Relaxed structures from a DFT study of the etch step ClF3(g) → ClF2 (on 1 O) + F (on 1 Sn) (ClF3 breaking its Cl-F bond) on bare rutile SnO2(110)

They can include metastable forms, forms that only their symmetry keeps from distorting, and reference structures, such as a clean host or a free molecule. Many lattices were held, and may come from another functional. Learned potentials proposed many of the starting structures, and made any amorphous part.

A slab (1 Cl, 3 F, 96 O and 48 Sn atoms), relaxed in r2SCAN+rVV10 with the first 72 atoms held:
148
Lattice="11.7086 0 0 4.0184 10.9974 0 0 0 30" pbc="T T F"
O 7.163 0.916 6
O 9.784 2.749 6
O 12.405 4.582 6
O 3.318 6.415 6
O 5.939 8.248 6
O 8.56 10.081 6
Sn 5.852 0 7.164
Sn 8.473 1.833 7.164
Sn 11.095 3.666 7.164
Sn 13.716 5.498 7.164
Sn 4.628 7.331 7.164
Sn 7.25 9.164 7.164
O 9.682 0.104 7.285
O 4.644 1.728 7.286
O 12.303 1.937 7.285
O 7.265 3.561 7.286
O 3.216 3.77 7.285
O 9.886 5.394 7.286
O 5.837 5.603 7.285
O 12.507 7.226 7.286
O 8.458 7.436 7.285
O 3.42 9.059 7.286
O 11.079 9.269 7.285
O 6.041 10.892 7.286
Sn 11.706 0 7.57
Sn 2.619 1.833 7.57
Sn 5.24 3.666 7.57
Sn 7.861 5.498 7.57
Sn 10.482 7.331 7.57
Sn 13.104 9.164 7.57
O 7.163 0.916 8.616
O 9.784 2.749 8.616
O 12.405 4.582 8.616
O 3.318 6.415 8.616
O 5.939 8.248 8.616
O 8.56 10.08 8.616
O 11.706 0 9.556
O 2.619 1.833 9.556
O 5.24 3.666 9.556
O 7.861 5.499 9.556
O 10.482 7.332 9.556
O 13.103 9.165 9.556
Sn 7.163 0.916 10.634
Sn 9.784 2.749 10.634
Sn 12.405 4.582 10.634
Sn 3.317 6.415 10.634
Sn 5.939 8.248 10.634
Sn 8.56 10.081 10.634
O 9.226 0.756 10.745
O 5.099 1.077 10.744
O 11.847 2.589 10.745
O 7.72 2.91 10.744
O 2.76 4.421 10.745
O 10.341 4.743 10.744
O 5.381 6.254 10.745
O 12.962 6.576 10.744
O 8.002 8.087 10.745
O 3.875 8.409 10.744
O 10.623 9.92 10.745
O 6.496 10.242 10.744
Sn 1.308 0.916 10.898
Sn 3.929 2.749 10.898
Sn 6.551 4.582 10.898
Sn 9.172 6.415 10.898
Sn 11.793 8.248 10.898
Sn 14.414 10.081 10.898
O 11.706 0 12.166
O 2.619 1.833 12.166
O 5.24 3.666 12.166
O 7.861 5.498 12.166
O 10.482 7.331 12.166
O 13.104 9.164 12.166
O 7.192 0.92 12.729
O 9.792 2.737 12.747
O 12.392 4.556 12.728
O 3.316 6.421 12.719
O 5.935 8.254 12.723
O 8.554 10.084 12.719
Sn 5.858 0.003 13.976
Sn 13.71 5.494 13.976
Sn 4.629 7.328 13.995
Sn 7.252 9.163 13.995
O 4.687 1.674 14.121
Sn 8.487 1.843 14.051
Sn 11.08 3.656 14.051
O 3.18 3.828 14.138
O 5.795 5.66 14.144
O 12.543 7.168 14.121
O 8.419 7.495 14.144
O 11.037 9.322 14.138
O 9.653 0.151 14.189
Sn 2.63 1.836 14.235
O 12.269 1.98 14.189
O 7.301 3.51 14.153
O 9.921 5.342 14.153
O 3.461 9.006 14.157
Sn 13.097 9.155 14.236
O 6.077 10.835 14.158
Sn 5.243 3.665 14.26
Sn 7.862 5.498 14.261
Sn 10.482 7.329 14.26
Sn 4.019 10.993 14.252
O 7.135 0.909 15.331
O 12.422 4.606 15.33
O 3.311 6.422 15.338
O 5.937 8.25 15.341
O 8.556 10.09 15.338
O 9.778 2.757 15.415
O 2.693 1.816 16.251
O 5.23 3.671 16.284
O 7.842 5.527 16.282
O 10.48 7.344 16.284
O 13.094 9.091 16.253
O 4.053 10.944 16.314
Sn 7.158 0.911 17.318
Sn 12.412 4.585 17.317
Sn 3.318 6.42 17.327
Sn 5.95 8.234 17.326
Sn 8.557 10.083 17.327
O 9.177 0.749 17.464
O 11.871 2.632 17.46
Sn 9.788 2.744 17.493
Sn 1.359 0.963 17.616
O 5.13 1.016 17.642
O 7.724 2.833 17.564
O 2.728 4.477 17.606
O 10.412 4.712 17.563
O 5.335 6.312 17.626
O 13.01 6.526 17.639
O 7.966 8.151 17.628
O 3.921 8.379 17.635
O 10.583 9.969 17.609
Sn 14.354 10.05 17.621
O 6.51 10.189 17.633
Sn 6.561 4.567 17.736
Sn 9.184 6.399 17.737
Sn 3.945 2.761 17.751
Sn 11.778 8.237 17.751
O 11.664 0.066 18.88
O 2.599 1.829 18.889
O 5.233 3.689 18.922
O 7.868 5.489 18.902
O 10.467 7.341 18.922
O 13.117 9.178 18.891
F 9.924 2.551 19.459
Cl 11.159 0.852 20.517
F 4.317 10.672 21.263
F 10.757 1.498 22.045

A slab (1 Cl, 3 F, 96 O and 48 Sn atoms), relaxed in r2SCAN+rVV10 with the first 72 atoms held:
148
Lattice="11.7086 0 0 4.0184 10.9974 0 0 0 30" pbc="T T F"
O 7.163 0.916 6
O 9.784 2.749 6
O 12.405 4.582 6
O 3.318 6.415 6
O 5.939 8.248 6
O 8.56 10.081 6
Sn 5.852 0 7.164
Sn 8.473 1.833 7.164
Sn 11.095 3.666 7.164
Sn 13.716 5.498 7.164
Sn 4.628 7.331 7.164
Sn 7.25 9.164 7.164
O 9.682 0.104 7.285
O 4.644 1.728 7.286
O 12.303 1.937 7.285
O 7.265 3.561 7.286
O 3.216 3.77 7.285
O 9.886 5.394 7.286
O 5.837 5.603 7.285
O 12.507 7.226 7.286
O 8.458 7.436 7.285
O 3.42 9.059 7.286
O 11.079 9.269 7.285
O 6.041 10.892 7.286
Sn 11.706 0 7.57
Sn 2.619 1.833 7.57
Sn 5.24 3.666 7.57
Sn 7.861 5.498 7.57
Sn 10.482 7.331 7.57
Sn 13.104 9.164 7.57
O 7.163 0.916 8.616
O 9.784 2.749 8.616
O 12.405 4.582 8.616
O 3.318 6.415 8.616
O 5.939 8.248 8.616
O 8.56 10.08 8.616
O 11.706 0 9.556
O 2.619 1.833 9.556
O 5.24 3.666 9.556
O 7.861 5.499 9.556
O 10.482 7.332 9.556
O 13.103 9.165 9.556
Sn 7.163 0.916 10.634
Sn 9.784 2.749 10.634
Sn 12.405 4.582 10.634
Sn 3.317 6.415 10.634
Sn 5.939 8.248 10.634
Sn 8.56 10.081 10.634
O 9.226 0.756 10.745
O 5.099 1.077 10.744
O 11.847 2.589 10.745
O 7.72 2.91 10.744
O 2.76 4.421 10.745
O 10.341 4.743 10.744
O 5.381 6.254 10.745
O 12.962 6.576 10.744
O 8.002 8.087 10.745
O 3.875 8.409 10.744
O 10.623 9.92 10.745
O 6.496 10.242 10.744
Sn 1.308 0.916 10.898
Sn 3.929 2.749 10.898
Sn 6.551 4.582 10.898
Sn 9.172 6.415 10.898
Sn 11.793 8.248 10.898
Sn 14.414 10.081 10.898
O 11.706 0 12.166
O 2.619 1.833 12.166
O 5.24 3.666 12.166
O 7.861 5.498 12.166
O 10.482 7.331 12.166
O 13.104 9.164 12.166
O 7.177 0.925 12.727
O 9.784 2.747 12.739
O 12.393 4.572 12.726
O 3.317 6.418 12.719
O 5.937 8.251 12.722
O 8.559 10.083 12.72
Sn 5.857 0.003 13.981
Sn 8.483 1.84 14.032
Sn 11.084 3.659 14.029
Sn 13.713 5.496 13.979
Sn 4.628 7.331 13.992
Sn 7.251 9.165 13.992
O 4.683 1.673 14.144
O 3.177 3.826 14.144
O 5.795 5.66 14.144
O 12.546 7.17 14.144
O 8.419 7.495 14.144
O 3.459 9.003 14.149
O 11.041 9.325 14.142
O 9.645 0.157 14.161
O 12.267 1.99 14.162
O 7.302 3.508 14.16
O 9.923 5.341 14.158
O 6.081 10.837 14.151
Sn 11.707 -0.001 14.253
Sn 2.622 1.834 14.253
Sn 5.24 3.666 14.26
Sn 7.86 5.5 14.26
Sn 10.482 7.333 14.258
Sn 13.102 9.162 14.254
O 7.149 0.908 15.337
O 12.42 4.588 15.331
O 3.315 6.415 15.336
O 5.94 8.248 15.339
O 8.562 10.083 15.336
O 9.787 2.748 15.397
O 2.638 1.827 16.28
O 5.224 3.674 16.285
O 7.843 5.523 16.282
O 10.478 7.354 16.282
O 13.105 9.145 16.279
O 4.029 10.979 16.28
Sn 7.157 0.918 17.321
Sn 12.407 4.59 17.312
Sn 3.319 6.418 17.323
Sn 5.941 8.245 17.325
Sn 8.56 10.081 17.323
Sn 9.778 2.758 17.442
O 9.176 0.79 17.575
O 5.128 1.021 17.633
O 11.835 2.652 17.598
O 7.729 2.849 17.58
O 2.721 4.481 17.625
O 10.395 4.716 17.561
O 5.34 6.312 17.629
O 13.006 6.528 17.626
O 7.964 8.146 17.629
O 3.915 8.36 17.624
O 10.583 9.977 17.626
O 6.531 10.188 17.622
Sn 1.315 0.924 17.695
Sn 3.926 2.753 17.747
Sn 6.55 4.577 17.734
Sn 9.177 6.414 17.73
Sn 11.791 8.251 17.742
Sn 14.402 10.081 17.709
O 11.702 0.014 18.891
O 2.591 1.843 18.915
O 5.233 3.674 18.918
O 7.871 5.488 18.903
O 10.481 7.334 18.915
O 13.108 9.175 18.913
F 9.793 2.774 19.596
F 9.906 0.702 20.806
Cl 11.009 1.847 20.779
F 11.994 1.036 21.8

A slab (1 Cl, 3 F, 96 O and 48 Sn atoms), relaxed in r2SCAN+rVV10 with the first 72 atoms held:
148
Lattice="11.7086 0 0 4.0184 10.9974 0 0 0 30" pbc="T T F"
O 7.163 0.916 6
O 9.784 2.749 6
O 12.405 4.582 6
O 3.318 6.415 6
O 5.939 8.248 6
O 8.56 10.081 6
Sn 5.852 0 7.164
Sn 8.473 1.833 7.164
Sn 11.095 3.666 7.164
Sn 13.716 5.498 7.164
Sn 4.628 7.331 7.164
Sn 7.25 9.164 7.164
O 9.682 0.104 7.285
O 4.644 1.728 7.286
O 12.303 1.937 7.285
O 7.265 3.561 7.286
O 3.216 3.77 7.285
O 9.886 5.394 7.286
O 5.837 5.603 7.285
O 12.507 7.226 7.286
O 8.458 7.436 7.285
O 3.42 9.059 7.286
O 11.079 9.269 7.285
O 6.041 10.892 7.286
Sn 11.706 0 7.57
Sn 2.619 1.833 7.57
Sn 5.24 3.666 7.57
Sn 7.861 5.498 7.57
Sn 10.482 7.331 7.57
Sn 13.104 9.164 7.57
O 7.163 0.916 8.616
O 9.784 2.749 8.616
O 12.405 4.582 8.616
O 3.318 6.415 8.616
O 5.939 8.248 8.616
O 8.56 10.08 8.616
O 11.706 0 9.556
O 2.619 1.833 9.556
O 5.24 3.666 9.556
O 7.861 5.499 9.556
O 10.482 7.332 9.556
O 13.103 9.165 9.556
Sn 7.163 0.916 10.634
Sn 9.784 2.749 10.634
Sn 12.405 4.582 10.634
Sn 3.317 6.415 10.634
Sn 5.939 8.248 10.634
Sn 8.56 10.081 10.634
O 9.226 0.756 10.745
O 5.099 1.077 10.744
O 11.847 2.589 10.745
O 7.72 2.91 10.744
O 2.76 4.421 10.745
O 10.341 4.743 10.744
O 5.381 6.254 10.745
O 12.962 6.576 10.744
O 8.002 8.087 10.745
O 3.875 8.409 10.744
O 10.623 9.92 10.745
O 6.496 10.242 10.744
Sn 1.308 0.916 10.898
Sn 3.929 2.749 10.898
Sn 6.551 4.582 10.898
Sn 9.172 6.415 10.898
Sn 11.793 8.248 10.898
Sn 14.414 10.081 10.898
O 11.706 0 12.166
O 2.619 1.833 12.166
O 5.24 3.666 12.166
O 7.861 5.498 12.166
O 10.482 7.331 12.166
O 13.104 9.164 12.166
O 7.177 0.925 12.726
O 9.787 2.749 12.739
O 12.392 4.572 12.728
O 3.316 6.417 12.72
O 5.937 8.25 12.722
O 8.558 10.082 12.719
Sn 5.856 0.002 13.978
Sn 8.484 1.842 14.027
Sn 11.085 3.66 14.034
Sn 13.712 5.496 13.981
Sn 4.627 7.331 13.992
Sn 7.25 9.165 13.992
O 4.684 1.673 14.143
O 3.177 3.826 14.142
O 5.795 5.661 14.143
O 12.546 7.171 14.144
O 8.419 7.495 14.144
O 3.458 9.003 14.149
O 11.04 9.325 14.142
O 6.081 10.837 14.148
O 9.646 0.157 14.162
O 12.267 1.99 14.161
O 7.302 3.509 14.158
O 9.923 5.341 14.159
Sn -0.001 0 14.253
Sn 2.622 1.834 14.254
Sn 5.24 3.667 14.258
Sn 7.86 5.501 14.26
Sn 10.483 7.332 14.259
Sn 13.102 9.162 14.252
O 7.153 0.905 15.33
O 12.419 4.592 15.338
O 3.315 6.414 15.337
O 5.938 8.248 15.339
O 8.562 10.083 15.335
O 9.785 2.747 15.398
O 2.637 1.825 16.279
O 5.223 3.677 16.282
O 7.846 5.524 16.282
O 10.482 7.351 16.285
O 13.104 9.145 16.279
O 4.031 10.978 16.279
Sn 7.158 0.917 17.31
Sn 12.408 4.588 17.322
Sn 3.321 6.414 17.323
Sn 5.942 8.245 17.325
Sn 8.559 10.081 17.322
Sn 9.78 2.759 17.443
O 9.174 0.79 17.596
O 5.132 1.02 17.624
O 11.835 2.648 17.576
O 7.729 2.849 17.564
O 2.723 4.48 17.627
O 10.397 4.715 17.578
O 5.343 6.311 17.63
O 13.008 6.53 17.633
O 7.964 8.145 17.629
O 3.915 8.357 17.624
O 10.584 9.977 17.622
O 6.53 10.187 17.622
Sn 1.315 0.928 17.709
Sn 3.931 2.752 17.741
Sn 6.553 4.577 17.731
Sn 9.18 6.414 17.734
Sn 11.793 8.253 17.746
Sn 14.408 10.077 17.693
O 11.698 0.007 18.891
O 2.613 1.831 18.912
O 5.24 3.669 18.915
O 7.874 5.483 18.904
O 10.478 7.346 18.917
O 13.104 9.198 18.915
F 9.771 2.745 19.598
Cl 10.151 1.241 20.757
F 11.609 1.862 20.871
F 10.509 0.002 21.759
